{"formula": "Ge(100)-p(2×2) (clean, buckled dimers)", "case": "band of the antisymmetric C-H stretch of CH3 bonded to N (2 modes per cell) at the reacting site after the step SiMe3(NMe2) → SiMe3* + NMe2*, computational cell 1.3 nm² in area", "xc": "r²SCAN+rVV10", "remark": "the product may have lower forms", "ν̃_harm of the band's lowest-wavenumber component [cm⁻¹]": 3062, "upper end of the band's harmonic frequency range [cm⁻¹]": 3078}
{"formula": "adsorbate-free Al(111)", "case": "band of the antisymmetric C-H stretch of CH3 bonded to N (the higher in wavenumber of 2 such; 10 modes per cell) at the reacting site after the step Hf(NMe2)4 → Hf(NMe2)3* + NMe2*, computational cell 1.1 nm² in area", "xc": "r²SCAN+rVV10", "remark": "such values missed their lab check in r2SCAN+rVV10; the product may have lower forms", "ν̃_harm of the band's lowest-wavenumber component [cm⁻¹]": 2992, "upper end of the band's harmonic frequency range [cm⁻¹]": 3090}
{"formula": "diamond (111) slab with every top-layer C capped by a single H", "case": "band of the symmetric C-H stretch of CH3 bonded to N (6 modes per cell) at the reacting site after the step C-H* + Hf(NMe2)4 → C-Hf(NMe2)3* + HNMe2, computational cell 0.9 nm² in area", "xc": "r²SCAN+rVV10", "remark": "the product may have lower forms", "ν̃_harm of the band's lowest-wavenumber component [cm⁻¹]": 2919, "upper end of the band's harmonic frequency range [cm⁻¹]": 2930, "band position in the harmonic approximation with the electric vector perpendicular to the surface [cm⁻¹]": 2930, "ν̃_harm for in-plane polarised light [cm⁻¹]": 2922}
{"formula": "(101)-oriented alpha-cristobalite SiO2 with 4.9 Q3 Si-OH surface sites per nm²", "case": "band of the antisymmetric C-H stretch of CH2 bonded to two C (2 modes per cell) at the reacting site after the step O-H* + Ir(MeCp)(chd) → O-Ir(chd)* + MeCpH (chd = 1,3-cyclohexadiene), computational cell 1.6 nm² in area", "xc": "r²SCAN+rVV10", "remark": "such values missed their lab check in r2SCAN+rVV10; the product may have lower forms", "ν̃_harm of the band's lowest-wavenumber component [cm⁻¹]": 3061, "upper end of the band's harmonic frequency range [cm⁻¹]": 3084}
{"formula": "amorphous InGaZnO4 slab bearing 6.9 OH per square nanometer of surface", "case": "band of the rock of CH2 bonded to C and N (mixed with the rock of CH3 bonded to C; the lower in wavenumber of 2 such; 2 modes per cell) at the reacting site before the step O-SiH2(NEt2)* + H2O → O-SiH2(OH)* + HNEt2 (earlier: SiH2(NEt2)2 binds at O-H and loses NEt2 as HNEt2), computational cell 1.2 nm² in area", "xc": "r²SCAN+rVV10", "remark": "such values missed their lab check in r2SCAN+rVV10; one small patch, and a learned potential made the glass", "ν̃_harm of the band's lowest-wavenumber component [cm⁻¹]": 791, "upper end of the band's harmonic frequency range [cm⁻¹]": 807}
{"formula": "(0001)-oriented β-Si3N4 with 6.0 NH2 and 6.0 NH surface species per nm²", "case": "band of the Si-N stretch of NH2 bonded to Si (mixed with the motion of the slab's own bonds; 2 modes per cell) at the reacting site after the step N-H* + Ru(EtCp)(dmpd) → N-Ru(EtCp)* + Hdmpd (dmpd = 2,4-dimethylpentadienyl), computational cell 1.5 nm² in area", "xc": "r²SCAN+rVV10", "remark": "such values missed their lab check in r2SCAN+rVV10; the product may have lower forms", "ν̃_harm of the band's lowest-wavenumber component [cm⁻¹]": 855, "upper end of the band's harmonic frequency range [cm⁻¹]": 861}
{"formula": "bare Ru(0001)", "case": "band of the antisymmetric deformation of CH3 bonded to Ru and Si (mixed with the antisymmetric deformation of CH3 bonded to Si; the higher in wavenumber of 2 such; 2 modes per cell) at the reacting site after the step SiHMe3 → SiMe3* + H*, 1.0 nm² cell", "xc": "r²SCAN+rVV10", "remark": "such values missed their lab check in r2SCAN+rVV10; the product may have lower forms", "ν̃_harm of the band's lowest-wavenumber component [cm⁻¹]": 1421, "upper end of the band's harmonic frequency range [cm⁻¹]": 1436}
{"formula": "OH-terminated monoclinic HfO2(001) (7.6 bridging OH nm⁻²)", "case": "band of the antisymmetric Hf-O stretch of OH bonded to two Hf (4 modes per cell) at the reacting site after the step O-H* + MoO2Cl2 → O-MoO2Cl* + HCl, computational cell 1.1 nm² in area", "xc": "r²SCAN+rVV10", "remark": "such values missed their lab check in r2SCAN+rVV10; the product may have lower forms; less sure, as it couples to atoms that were held", "ν̃_harm of the band's lowest-wavenumber component [cm⁻¹]": 499, "upper end of the band's harmonic frequency range [cm⁻¹]": 568}
{"formula": "Si0.5Ge0.5(100) with OH on the Si atom and H on the Ge atom of every dimer, alternating sides along the row", "case": "band of the antisymmetric C-H stretch of CH3 bonded to N (the lower in wavenumber of 2 such; 8 modes per cell) at the reacting site after the step O-H* + Hf(NMe2)4 → O-Hf(NMe2)3* + HNMe2, computational cell 1.2 nm² in area", "xc": "r²SCAN+rVV10", "remark": "one random arrangement of the alloy; the product may have lower forms", "ν̃_harm of the band's lowest-wavenumber component [cm⁻¹]": 2965, "upper end of the band's harmonic frequency range [cm⁻¹]": 3016, "band position in the harmonic approximation with the electric vector perpendicular to the surface [cm⁻¹]": 2972, "ν̃_harm for in-plane polarised light [cm⁻¹]": 2992}
{"formula": "adsorbate-free Rh(111)", "case": "band of the C-H stretch of CH3 bonded to N (the higher in wavenumber of 2 such; 2 modes per cell) at the reacting site after the step SiMe3(NMe2) → SiMe3* + NMe2*, computational cell 1.0 nm² in area", "xc": "r²SCAN+rVV10", "remark": "such values missed their lab check in r2SCAN+rVV10; the product may have lower forms", "ν̃_harm of the band's lowest-wavenumber component [cm⁻¹]": 2987, "upper end of the band's harmonic frequency range [cm⁻¹]": 2992}
{"formula": "otherwise H-covered Si(001)-2×1", "case": "band of the antisymmetric Si-C stretch of C bonded to four Si (mixed with the rock of SiH3 bonded to C; the lower in wavenumber of 2 such; 2 modes per cell) at the reacting site after the step Si2H6(g) → SiH3* + SiH3* (at the two atoms of one dimer (bare Si and bare C)), 2.4 nm² cell", "xc": "r²SCAN+rVV10", "remark": "the product may have lower forms; less sure, as it couples to atoms that were held", "ν̃_harm of the band's lowest-wavenumber component [cm⁻¹]": 524, "upper end of the band's harmonic frequency range [cm⁻¹]": 539}
{"formula": "hydroxylated α-Al2O3(0001), with 15.3 bridging OH per nm²", "case": "band of the bend of OH bonded to two Al (the 2nd highest in wavenumber of 3 such; 3 modes per cell) at the reacting site after the step Ru(chd)(CO)3 → Ru(chd)(CO)2* + CO (chd = 1,3-cyclohexadiene), 1.4 nm² cell", "xc": "r²SCAN+rVV10", "remark": "such values missed their lab check in r2SCAN+rVV10; the product may have lower forms; less sure, as it couples to atoms that were held", "ν̃_harm of the band's lowest-wavenumber component [cm⁻¹]": 801, "upper end of the band's harmonic frequency range [cm⁻¹]": 823}
{"formula": "bare Ta(110)", "case": "band of the C-H stretch of CH bonded to two C and two Ta (4 modes per cell) at the reacting site after the step RuCp2 → Ru(C5H5)* + C5H5*, 1.2 nm² cell", "xc": "r²SCAN+rVV10", "remark": "such values missed their lab check in r2SCAN+rVV10; the product may have lower forms", "ν̃_harm of the band's lowest-wavenumber component [cm⁻¹]": 3046, "upper end of the band's harmonic frequency range [cm⁻¹]": 3072}
{"formula": "clean β-Ga2O3(010) surface", "case": "band of the antisymmetric deformation of CH3 bonded to N (4 modes per cell) at the reacting site after the step SiMe3(NMe2) → SiMe3* + NMe2*, computational cell 1.4 nm² in area", "xc": "r²SCAN+rVV10", "remark": "such values missed their lab check in r2SCAN+rVV10; the product may have lower forms", "ν̃_harm of the band's lowest-wavenumber component [cm⁻¹]": 1484, "upper end of the band's harmonic frequency range [cm⁻¹]": 1507, "band position in the harmonic approximation with the electric vector perpendicular to the surface [cm⁻¹]": 1503, "ν̃_harm for in-plane polarised light [cm⁻¹]": 1497}